DFT results

reaction of adsorbed Mo(CH2CHCH2) with adsorbed H to give adsorbed Mo and adsorbed CH3CHCH2 on the (111) surface of molybdenum by r2SCAN+rVV10//rev-vdW-DF2 (remark: the same calculation in rev-vdW-DF2 missed its lab check; the saddle is only one stage's, and another may be higher; DFT didn't follow the whole path; the saddle is mainly another motion than the bond's breaking) => activation energy relative to the separately adsorbed reactants 1.44 eV
step from cyclo[CCCH(O)CHCH]* and O* (initial state) to cyclo[CCCCH(O)CH]* and OH* (final state) on the Ru(10-15) facet by rev-vdW-DF2 (remark: this method missed its lab check) => activation energy relative to the separately adsorbed reactants 1.79 eV